DFT results

Compound; Case; Theory; Remark; Initial-state In 1s binding energy relative to the average for indium in the defect-free film [eV]; In 1s binding energy shift in the initial-state approximation, relative to the same atom without the defect [eV]
a-InGaZnO4 at a low density of 5.53 g/cm³; "In atom (neighbours O at 2.04, 2.05, 2.06, 2.15 and 2.62 Å; nearest metal In at 3.15 Å; 2.63 Å from the defect) at interstitial H (charge +1; as a hydroxyl; nearest metals Zn at 2.3 Å, Ga at 2.5 Å, In at 2.6 Å, Zn at 2.8 Å and In at 2.9 Å)"; r²SCAN; "not checked against measurements; a learned potential made the glass; without the cell's charged background, about 0.2 eV higher per unit of positive charge; with the core hole its sign may differ"; 0.56; 0.42